We ran PBEsol on HSE06 geometries on Sn replacing Si adjacent to interstitial Li in alpha-quartz silicon(IV) oxide (defect charge 0, electron spin 1/2, point symmetry ~C1) and found that its summed spin population Σρ(Li) is 0.00 electrons, its summed spin population Σρ(O) is 0.55 electrons, its summed spin population Σρ(Si) is 0.02 electrons and its summed spin population Σρ(Sn) is 0.43 electrons.